Computed values

ordered Hf0.25Ti0.75C (C2/m), (31-1) facet | DFT-r2SCAN (remark: on (31−1), O next to Hf, H to C) | adsorption energy ΔE_ads of H2O dissociated into neighboring fragments, calculated with r2SCAN: -1.29 eV
Co1 Li4 O6 Sb1 (C2), (10-1) facet | DFT-r2SCAN (remark: on (10−1), O next to Sb, H to O) | adsorption energy ΔE_ads of H2O dissociated into neighboring fragments, calculated with r2SCAN: -1.23 eV
Lu1 Mn1 Sn2 (P2_1/m), (11-1) facet | DFT-r2SCAN (remark: on (11−1), next to Lu and Mn) | adsorption energy ΔE_ads of H2O dissociated into neighboring fragments, calculated with r2SCAN: -2.46 eV
Ni3 Si2 Zr1 (C2/m), (100) facet | DFT-r2SCAN (remark: on the first side of (100), next to Ni and Zr) | adsorption energy ΔE_ads of H2O dissociated into neighboring fragments, calculated with r2SCAN: -2.66 eV
Co3 Fe1 Ni3 (P6_3/m), (0001) facet | DFT-r2SCAN (remark: on (0001), O next to Co, Fe and Ni, H to Co and Ni) | adsorption energy ΔE_ads of H2O dissociated into neighboring fragments, calculated with r2SCAN: -1.11 eV
Co1 Ir1 (P-6m2), (0001) facet | DFT-r2SCAN (remark: on the Co side of (0001), next to Co) | adsorption energy ΔE_ads of H2O dissociated into neighboring fragments, calculated with r2SCAN: -1.59 eV
Nb2AlC MAX phase (P6_3/mmc), (10-10) facet | DFT-r2SCAN (remark: on (10−10), O next to Nb, H to Al and Nb) | adsorption energy ΔE_ads of H2O dissociated into neighboring fragments, calculated with r2SCAN: -1.87 eV
Th6Mn23-type Zr6Fe23 (Fm-3m), (100) surface | DFT-r2SCAN (remark: on the Zr4Fe3 side of (100), O next to Fe and Zr, H to Zr) | adsorption energy ΔE_ads of H2O dissociated into neighboring fragments, calculated with r2SCAN: -3.29 eV
Ba2 Ge1 In7 (P-4m2), (112) facet | DFT-r2SCAN (remark: on (112), O next to Ba and In, H to Ge) | adsorption energy ΔE_ads of H2O dissociated into neighboring fragments, calculated with r2SCAN: -0.36 eV
ordered Zr0.125Ti0.875N (Fm-3m), (100) facet | DFT-r2SCAN (remark: on the TiN side of (100), O next to Ti, H to N) | adsorption energy ΔE_ads of H2O dissociated into neighboring fragments, calculated with r2SCAN: -0.74 eV
Fe7 Ni1 (Im-3m), (100) facet | DFT-r2SCAN (remark: on the Fe3Ni side of (100), O next to Fe, H to Fe and Ni) | adsorption energy ΔE_ads of H2O dissociated into neighboring fragments, calculated with r2SCAN: -1.52 eV
delta-NiIn (Pm-3m), (110) surface | DFT-r2SCAN (remark: on (110), O next to In and Ni, H to Ni) | adsorption energy ΔE_ads of H2O dissociated into neighboring fragments, calculated with r2SCAN: -0.15 eV
Ge4 Ta3 Y2 (P2_1/c), (100) facet | DFT-r2SCAN (remark: on (100), next to Ta and Y) | adsorption energy ΔE_ads of H2O dissociated into neighboring fragments, calculated with r2SCAN: -2.60 eV
Ir1 Nb1 Si1 (Pnma), (210) facet | DFT-r2SCAN (remark: on (210), O next to Nb, H to Ir) | adsorption energy ΔE_ads of H2O dissociated into neighboring fragments, calculated with r2SCAN: -1.84 eV
In1 Ru4 Zr3 (Im-3m), (110) facet | DFT-r2SCAN (remark: on the ZrRu side of (110), next to Ru and Zr) | adsorption energy ΔE_ads of H2O dissociated into neighboring fragments, calculated with r2SCAN: -2.88 eV
C54 titanium digermanide, (001) facet | DFT-r2SCAN (remark: on (001), O next to Ti, H to Ge) | adsorption energy ΔE_ads of H2O dissociated into neighboring fragments, calculated with r2SCAN: -1.12 eV